DFT results

formula  space group  case  functional  remark  surface energy [J/m2]  observed
(110)-oriented Heusler MnCo2Si surface  No. 225  7.8-Å-thick slab  revPBE  doubtful: it includes the strain energy of another functional's geometry  1.95  -
KCl (potassium chloride)  -  (001) slab, 12.5-Å-thick slab  PBE+D3(BJ)  doubtful: it includes the strain energy of another functional's geometry  0.23  surface energy 0.11 J/m² (single crystal, (001) face, 298 K, in air, cleavage)
(100)-oriented CeAgSb2 surface  No. 129  6.5-Å-thick slab  PBEsol  -  1.11  -
(010)-oriented Al5P2As2Sb surface  No. 44  4.0-Å-thick slab  LDA  -  0.76  -
HfTiN2  P-3m1  (10-10) surface, 5.3 Å film  PBE  -  1.55  -
TaC (tantalum carbide)  No. 216  (110) slab, 5.1-Å-thick slab  rev-vdW-DF2  doubtful: it includes the strain energy of another functional's geometry  2.46  TaC (phase not stated): mean surface energy 1.29 J/m² (1373 K)
(010)-oriented Mo2GeSi3 surface  No. 38  9.1-Å-thick slab  PET-OMAD-S (machine-learned potential)  -  1.99  -
(11-20)-oriented PbSnSeTe surface  No. 160  6.6-Å-thick slab  PBE  doubtful: it includes the strain energy of another functional's geometry  0.36  -
(010)-oriented MnCoP surface  No. 62  6.9-Å-thick slab  PBE  -  2.14  -
(100)-oriented AgCuIn2S4 surface  No. 82  8.4-Å-thick slab  PBE+D3(BJ)  doubtful: it includes the strain energy of another functional's geometry  1.05  -
(010)-oriented monoclinic LiYO2 surface  -  12.2-Å-thick slab  PBE  doubtful: it includes the strain energy of another functional's geometry  1.35  -
Nb2N3  P-3m1  (10-10) surface, 5.2 Å film  LDA  doubtful: it includes the strain energy of another functional's geometry  2.52  -
(100)-oriented Ti2GeSi3 surface  No. 5  6.4-Å-thick slab  SevenNet-0 (machine-learned potential)  -  1.30  -
(11-20)-oriented Pb3CdS4 surface  No. 166  8.2-Å-thick slab  PBE  -  0.23  -
LiNiO2  C2/m  (100) surface, 7.2 Å film  PBE  -  0.95  -
SiO2  Pna21  (100) surface, 10.2 Å film  MACE-MPA-0 (machine-learned potential)  -  1.81  SiO2 (phase not stated): mean surface energy 0.287 J/m²
(0001)-oriented NaMo3Se3 surface  No. 176  8.9-Å-thick slab  MACE-MPA-0+D3(BJ) (machine-learned potential)  doubtful  1.22  -
(100)-oriented HfW surface  No. 65  11.7-Å-thick slab  r2SCAN  doubtful: it includes the strain energy of another functional's geometry  2.41  -
(010)-oriented ZrTiSi4 surface  No. 38  5.4-Å-thick slab  PET-OMat-S (machine-learned potential)  -  1.88  -
SnO2  I-4  (100) surface, 10.0 Å film  r2SCAN  doubtful: it includes the strain energy of another functional's geometry  0.01  -
(100)-oriented In4GaP5 surface  No. 44  8.2-Å-thick slab  PBEsol  -  0.70  -
(010)-oriented MnP-type palladium monosilicide surface  No. 62  8.6-Å-thick slab  r2SCAN  doubtful: it includes the strain energy of another functional's geometry  1.49  -
Hg2SeTe  R3m  (11-20) surface, 11.2 Å film  PBEsol  -  0.17  -
TiZrN2  P4/mmm  (110) surface, 6.6 Å film  optB88-vdW  doubtful: it includes the strain energy of another functional's geometry  1.59  -
(001)-oriented MoSi2-type FeAl2 surface  No. 139  12.7-Å-thick slab  PBE  doubtful: it includes the strain energy of another functional's geometry  1.46  -
(11-20)-oriented CuPt-ordered InGaP2 surface  No. 160  6.1-Å-thick slab  PW91  doubtful: it includes the strain energy of another functional's geometry  0.68  -
(001)-oriented CuTaS3 surface  No. 62  17.5-Å-thick slab  PBEsol  -  0.22  -
Rb2SnO2  P212121  (100) surface, 11.8 Å film  PBEsol  doubtful: it includes the strain energy of another functional's geometry  0.13  -
BAlN2  Pmn21  (100) surface, 12.7 Å film  PET-MAD-S 1.6 (machine-learned potential)  -  0.83  -
(100)-oriented Si3C2Ge surface  No. 119  6.5-Å-thick slab  PET-OMAD-S (machine-learned potential)  -  1.43  -
(100)-oriented LaBiAl2O6 surface  No. 121  10.7-Å-thick slab  LDA  doubtful: it includes the strain energy of another functional's geometry  1.55  -
(010)-oriented NiFe surface  No. 65  16.1-Å-thick slab  MEAM (force field)  -  2.09  -